DFT results

rhombohedral MnSe (R-3m), Te_Se, 1 in 14 by PBEsol -> unit cell dimension a 3.770 angstrom, unit-cell parameter c 9.179 angstrom, avg. dopant–NN distance (6 neighbors) 2.805 angstrom, lattice volume change on a per-atom basis 1.304 %